Calculated properties

r²SCAN predicts that Fe2Co3Ge (No. 71) has a formation energy of -0.21 eV/atom.

DD-RSH-CAM with spin-orbit coupling gives Sn6SiO8 (No. 186) a calculated lowest direct band-to-band transition energy minus band gap in DD-RSH-CAM of 0.00 eV.

HSE06 predicts that Ba4Sn11RuO16 (P1) has a calculated energy gap of 1.67 eV.

G0W0 from r2SCAN, before the exciton gives In2SnO5 (No. 63) a calculated G₀W₀ quasiparticle gap (excitonic effects neglected) of 3.42 eV.

r²SCAN gives BaZr2F10 (C2/c) a formation energy of -4.11 eV/atom.

RPBE gives a (20-1)-oriented surface of Sc2Zr (No. 12) (slab: large) an E_ads(H) from RPBE of -0.973 eV.

HSE06 gives Rb2Zn3S4 (No. 72) a calculated smallest direct gap of 3.83 eV and a calculated band gap with SOC of 3.81 eV.

r2SCAN+rVV10 gives Cu2HfGa (Fm-3m) a crystal density of 10.89 g/cm³, an energy relative to the most stable decomposition products of 67 meV atom⁻¹, a cohesion energy of 4.79 eV/atom and a N(EF) of 0.27 per eV per atom.

r2SCAN+U+rVV10 predicts that Ni3Si2O5(OH)4 (No. 157) has a barrier height for layer gliding of 2.50 meV Å⁻² and an interlayer sliding barrier (at the harder gap if there are two) of 2.50 meV Å⁻².

r²SCAN gives a (111)-oriented surface of LiPdAl2 (No. 225) a surface energy σ of 1.25 J m-2.

r²SCAN gives an isolated Sb solute atom in Sc3Hf5N8 (No. 166) an enthalpy of dissolution per Sb atom of 5.36 eV, a solution energy of Sb at the solubility limit of 5.36 eV and a change in supercell volume due to one Sb atom of 6.2 Å³.

r²SCAN predicts that Ta2W7Si18 (No. 131) (nonmagnetic calculation) has a volume of 13.6 Å3/atom.

r²SCAN gives ordered ScSe0.25S0.75 (No. 65) a magnetic moment per atom of 0.00 Bohr magnetons per atom.

r²SCAN predicts that a (017)-oriented surface of Ta2VB4 (No. 71) has a work function of 4.24 eV.

r²SCAN predicts that the (010) surface of SrRhSn4 (Cmcm) (remark: on (010), C nearest to Sn, O to Sn and Sr) has a final-state energy for CO2 dissociation onto adjacent sites (r2SCAN) of 0.23 eV.

r2SCAN+U+rVV10 predicts that MgMnTi2O6 (R3) has an incompressibility of 181 GPa.